TlCuO (I-4m2); r2SCAN+U, harmonic; lowest optical phonon frequency at Γ from r2SCAN+U (negative if imaginary): 9 1/cm; r2SCAN+U wavenumber of the highest optical mode at Γ excluding the non-analytical term: 554 1/cm; lowest phonon frequency at cell-doubling wave vectors (r2SCAN+U, negative if imaginary): -6 1/cm; maximum phonon frequency ω_max calculated with r²SCAN+U: 575 1/cm
Bi4Te (P-3m1, No. 164); HSE06, intrinsic part, bands filled at 300 K; intrinsic spin Hall conductivity calculated with HSE06: 768 ħ/e S/cm; unconventional spin Hall conductivity (HSE06, spin polarisation along the spin flow): 232 ħ/e S/cm
Ta2V3Si (P6_3/mmc, No. 194); r2SCAN; net spin moment: 0.00 Bohr magnetons per atom
W3MoAl4B4 (Imm2), (001) surface; r2SCAN; surface formation energy: 2.04 J/m2